Calculated properties

| crystal | case | method | remark | result |
|---|---|---|---|---|
| hydroxylated α-cristobalite SiO2(101) (single silanols, 4.9 OH/nm²) | band of the Si-O stretch of OH bonded to Si (mixed with the bend of OH bonded to Si; the lower in wavenumber of 2 such; one mode per cell) at the reacting site after the step O-H* + MoCl5 → O-MoCl4* + HCl, 1.6 nm² per periodic cell | rev-vdW-DF2 | the product may have lower forms | mean length of the stretching bonds 1.638 Å |
| clean, 2×1-reconstructed (001) face of silicon | band of the antisymmetric Ge-H stretch of GeH2 bonded to two Ge (one mode per cell) at the reacting site after the step Ge2H6(g) → Ge2H5* + H* (at neighbouring atoms of two dimers in one row (bare Si and bare Ge)), 2.4 nm² per periodic cell | rev-vdW-DF2 | the product may have lower forms | mean length of the stretching bonds 1.541 Å |
| OH-terminated amorphous InGaZnO4 (6.9 OH nm⁻²) | band of the W-F stretch of F bonded to W (the higher in wavenumber of 2 such; one mode per cell) at the reacting site after the step O-H* + O-WF5* → (O)2WF4* + HF (earlier: WF6 binds at O-H and loses F as HF), 1.2 nm² per periodic cell | r2SCAN+rVV10 | one small patch, and a learned potential made the glass; the product may have lower forms | mean length of the stretching bonds 1.853 Å; Cartesian force constant between the bond's two atoms (along the bond) 27.1 eV/Å² |